Relaxed structures from a DFT study of Al on Ge's site next to Y on Ge's site in GeO2 (P3121)

They can include metastable forms, forms that only their symmetry keeps from distorting, and reference structures, such as a clean host or a free molecule. Many lattices were held, and may come from another functional. Learned potentials proposed many of the starting structures, and made any amorphous part.

A supercell with the defect (1 Al, 40 Ge, 84 O and 1 Y atoms), relaxed in r2SCAN:
126
Lattice="-2.4936 4.3191 -11.3491 12.4682 -4.3191 0 -9.9746 -8.6383 0" pbc="T T T"
Ge 1.392 -6.188 -11.319
Ge 3.928 -1.948 -11.276
Ge -3.614 2.374 -11.29
Ge 1.366 2.384 -11.337
O -1.904 -0.416 -10.977
O -9.159 -4.655 -10.879
O -4.275 -4.719 -10.907
O 0.703 -4.651 -10.856
O 8.188 -0.383 -10.869
O -6.49 -0.37 -10.755
O 3.228 -0.409 -10.846
O -1.421 -2.987 -10.072
O -3.788 -7.293 -9.975
O -6.29 -3.012 -9.978
O 1.176 1.297 -9.967
O 1.267 -7.251 -9.929
O 3.939 -2.956 -9.84
O -3.72 1.391 -9.835
Ge -10.162 -4.273 -9.489
Ge -5.247 -4.329 -9.49
Ge -0.363 -4.258 -9.516
Ge -2.695 0.012 -9.465
Ge 2.241 0.008 -9.455
Ge 7.255 0.069 -9.454
Ge 5.038 -4.225 -9.332
O -1.141 2.974 -9.062
O -6.301 -5.621 -8.956
O -1.378 -5.583 -8.998
O 1.218 -1.331 -8.978
O -3.774 -1.263 -8.938
O 3.944 -5.499 -8.829
O 6.218 -1.195 -8.841
O -1.588 0.376 -8.154
O -1.639 -8.179 -8.144
O -9.165 -3.871 -8.101
O -4.238 -3.906 -8.116
O 0.597 -3.908 -8.092
O 3.31 0.358 -8.107
O 6.053 -3.749 -7.943
Ge -0.924 1.933 -7.652
Ge -6.055 -6.718 -7.605
Ge -1.159 -6.6 -7.587
Ge -3.633 -2.358 -7.573
Ge 1.288 -2.387 -7.585
Ge 3.96 -6.676 -7.535
Ge 6.303 -2.103 -7.351
O -4.364 -6.84 -7.179
O 0.772 1.67 -7.196
O 0.494 -6.893 -7.069
O -1.98 -2.625 -7.066
O -6.882 -2.657 -6.977
O 2.9 -2.745 -7.019
O 0.903 -10.269 -6.278
O 7.779 -1.745 -6.324
O 0.489 -1.699 -6.184
O -4.434 -1.645 -6.179
O -6.811 -6.136 -6.13
O 3.056 -6.076 -6.147
O -1.967 -6.016 -6.145
O 5.212 -1.563 -6.125
Ge -8.505 -6.313 -5.725
Ge 1.393 -6.314 -5.688
Ge -3.666 -6.197 -5.69
Ge -1.165 -1.942 -5.664
O -2.427 -9.089 -5.612
Ge 6.4 -6.219 -5.616
Ge 3.623 -2.009 -5.604
O 3.492 -9.024 -5.17
O 5.689 -4.677 -5.174
O -4.26 -4.612 -5.205
O -1.777 -0.399 -5.157
O 0.828 -4.79 -5.072
O 3.014 -0.445 -5.141
Y -0.404 -9.697 -4.81
O 1.199 -7.628 -4.475
O -8.848 -7.281 -4.29
O -3.977 -7.236 -4.344
O -1.279 -3.035 -4.295
O 6.262 -7.22 -4.183
O 3.559 -3.097 -4.234
Al -3.199 -8.709 -3.957
O 8.904 -2.864 -4.008
Ge 2.476 -8.682 -3.799
Ge 4.685 -4.355 -3.766
Ge -5.219 -4.289 -3.767
Ge -0.257 -4.341 -3.76
Ge 9.751 -4.313 -3.72
Ge 2.11 0.023 -3.723
O 1.352 -9.968 -3.276
O 3.719 -5.741 -3.283
O -6.327 -5.553 -3.272
O -1.336 -5.637 -3.333
O -3.709 -1.367 -3.255
O 5.985 -1.383 -3.224
O 1.099 -1.299 -3.202
O -1.666 -8.348 -3.055
O -6.805 -8.188 -2.393
O -4.219 -3.966 -2.355
O 0.745 -3.953 -2.373
O 5.673 -4.019 -2.358
O 10.899 -4.044 -2.379
O 3.305 -8.27 -2.339
Ge -1.195 -6.91 -2.135
Ge 1.416 -11.096 -1.873
Ge -6.158 -6.638 -1.904
Ge -3.574 -2.413 -1.861
Ge 6.292 -2.438 -1.896
Ge 3.891 -6.694 -1.817
Ge 1.34 -2.393 -1.849
O 0.477 -7.045 -1.568
O 3.075 -11.218 -1.357
O -4.507 -6.904 -1.4
O 7.958 -2.666 -1.394
O 3.014 -2.587 -1.385
O -1.938 -2.697 -1.303
O 5.502 -7.006 -1.231
O -1.969 -6.335 -0.66
O 0.488 -10.339 -0.593
O 2.904 -6.014 -0.545
O 8.052 -6.013 -0.497
O -6.932 -5.943 -0.484
O 5.534 -1.791 -0.445
O 0.537 -1.72 -0.445
Ge 1.215 -6.287 -0.154
Ge -1.163 -10.6 -0.046
Ge -3.6 -6.289 -0.03
